DFT results

| compound | space group | system | method | remark | result | measured |
|---|---|---|---|---|---|---|
| CuIrGeS$_{4}$ | Imma, orthorhombic | - | HSE06 | - | calculated maximum gap around the Fermi energy 1.367 eV; calculated ε(lowest unoccupied) − ε(highest occupied) 1.367 eV | - |
| BeTe | F-43m | - | HSE06 | - | calculated maximum gap around the Fermi energy 2.656 eV; calculated ε(lowest unoccupied) − ε(highest occupied) 2.656 eV | band gap = 2.8 eV (indirect) |
| KAuSe2 | P4/mbm | neutral Au vacancy, 32-atom cell | r²SCAN | - | calculated maximum gap around the Fermi energy 0.469 eV; calculated ε(lowest unoccupied) − ε(highest occupied) 0.000 eV | - |
| Sc2ZnVO6 | P1 | F substituting for O (site 3 of 6), 1 in 18 | r²SCAN | doubtful | calculated maximum gap around the Fermi energy 1.843 eV | - |